DFT results

- TaNi4P2 (P42/mnm): PBEsol+DMFT highest long-lived on-site d-electron moment in the paramagnetic (PM) phase 0.055 Bohr magnetons, largest equal-time local magnetic moment of any d shell 0.984 Bohr magnetons
- Pt3Ag (C2/m), neutral antisite platinum on the silver sublattice, 36-atom simulation cell, Ag-rich chemical potentials: r2SCAN+D3(BJ) (remark: doubtful: it includes the strain energy of another functional's geometry) energy of formation 0.22 eV
- Fr2PoCl4Br2 (I4/mmm), (100) surface, 7.7 Å film: HSE12 (remark: doubtful: it includes the strain energy of another functional's geometry) specific surface energy 0.07 J m-2
- Rb2KVOF5 (I4mm), barium at the rubidium position, 1 out of 6: PBEsol+SOC total spin magnetic moment of the cell 3.999 Bohr magnetons, highest spin moment of any atom 1.373 Bohr magnetons, largest single-atom μ_orb (magnitude) 0.091 Bohr magnetons
- (11-20)-oriented Ca2SnTe3 surface (P-3m1), 11.1-Å-thick slab: HISS calculated lowest direct bandgap 1.370 eV
- Sn2CdTeS2 (Cmcm): hybrid DFT (HSE06) V/N 26.8 Å³ per atom
- ordered PtS1.5Se0.5 (P2/m), 2D sheet, thickness of 2 layers: r2SCAN+D3(BJ) electron affinity (EA) 4.79 eV
- BaY2Ag3 (P4/mmm): r2SCAN+rVV10 density of states N(E) averaged over approximately EF ± 0.2 eV 0.665 states/eV per atom
- (010)-oriented MgY3Ir2RhZn2 surface (Amm2), 18.5-Å-thick slab: r2SCAN+SOC density of states N(E) averaged over approximately EF ± 0.2 eV 0.433 states/eV per atom
- ordered BaSe0.75Te0.25 (I4/mmm): TASK (remark: doubtful) CBM effective mass 0.41 mₑ
- LaAl2Si2 (P-3m1), neutral silicon vacancy, vs. pure elements, 45 atoms/cell: DFT (r2SCAN) (remark: doubtful) energy of formation 2.18 eV
- (010)-oriented CoCu3 surface (C2/m), 6.1-Å-thick slab: hybrid DFT (HSE06) workfunction 4.22 eV
- TaW3Mo4 (Pmmm), vanadium at the molybdenum position (next to 8 W), 1 out of 16: SG4 density of states N(E) averaged over approximately EF ± 0.4 eV 0.474 states/eV per atom
- ordered Ge0.75Si0.25 (P2_1/m): LAK (remark: doubtful: it includes the strain energy of another functional's geometry) formation energy 0.05 eV atom⁻¹
- TiNbCSn (P-3m1), neutral antisite titanium on the niobium sublattice, vs. pure elements, 32 atoms/cell: DFT (PBEsol) energy of formation -0.69 eV
- Ti8Al (I4/mmm), (001) surface, 7.9 Å film: DFT (r2SCAN) mean nearest-neighbor separation 2.744 Å, film thickness t from the outermost nuclear positions 5.988 Å, shortest interatomic contact 2.729 Å
- NdTlSe2 (R-3m): DFT (r2SCAN) (remark: not the ground state) highest spin moment of any atom 2.724 Bohr magnetons
- Cs2AuMnBr6 (I4/mmm): DFT (r2SCAN) magnetic moment 0.40 μB/atom
- (10-10)-oriented RhNiP surface (P-62m), 5.1-Å-thick slab: optB88-vdW density of states N(E) averaged over approximately EF ± 0.2 eV 0.769 states/eV per atom
- ZrNbO4 (C2/m), (001) surface, 6.4 Å film: DFT (r2SCAN) mean nearest-neighbor separation 1.954 Å, film thickness t from the outermost nuclear positions 4.702 Å, shortest interatomic contact 1.880 Å
- BeZnGe2N4 (I-4), Ga substituting for Ge (site 2 of 2), 1 in 10: MACE-MPA-0 (machine-learned potential) substitution energy -0.19 eV
- Sr2AgGa (Amm2): BLYP density of states N(E) averaged over approximately EF ± 0.2 eV 0.806 states/eV per atom, average vF 3.767 10⁵ m/s
- pyrite PtN2, bismuth at the platinum position, 1 out of 8: PET-OMat-S (machine-learned potential) substitution energy 2.87 eV
- (110)-oriented HfIrCuAl surface (F-43m), 4.4-Å-thick slab: PET-OMAD-S (machine-learned potential) specific surface energy 1.65 J m-2
- Cd6S2SeTe3 (P3m1), neutral antisite tellurium on the sulfur sublattice (site 2 of 2), vs. pure elements, 36 atoms/cell: DFT (r2SCAN) energy of formation 0.32 eV
- (001)-oriented NiSbTe surface (P2_13), 9.4-Å-thick slab: DFT (LDA) (remark: doubtful: it includes the strain energy of another functional's geometry) specific surface energy 0.64 J m-2
- (11-20)-oriented Mn3Co3Si2 surface (R3m), 5.9-Å-thick slab: HSE03 density of states N(E) averaged over approximately EF ± 0.2 eV 0.174 states/eV per atom, spin polarization P close to the Fermi level 71.30 %, highest spin moment of any atom 4.125 Bohr magnetons
- (010)-oriented LaScC surface (Pmmn), 9.2-Å-thick slab: hybrid DFT (HSE06) (remark: doubtful: it includes the strain energy of another functional's geometry) specific surface energy 0.91 J m-2
- BaAl2S4, (100)-oriented film, ca. 8 Å thick, in the ordered crystal's own setting: hybrid DFT (HSE06) calculated bandgap energy 4.58 eV
- Hf2TiMo9 (Immm): PET-MAD-S 1.6 (machine-learned potential) formation energy -0.10 eV atom⁻¹
- V5Sn (Cmmm), (100) surface, 6.5 Å film: hybrid DFT (HSE06) workfunction 4.89 eV
- Sc5Fe (C2/m): optPBE-vdW density of states N(E) averaged over approximately EF ± 0.2 eV 1.263 states/eV per atom